DFT results

Experiment gives unstrained MgSe (zinc blende, F-43m) a band gap of 4.05 eV (300 K). With GW (G₀W₀@LDA), we obtain for rocksalt MgSe (ε_biax = -1% in the (001) plane) a calculated smallest direct gap of 3.599 eV.
With AM05+U, we obtain for HgZn2S3 (No. 160) a calculated smallest direct gap of 0.897 eV.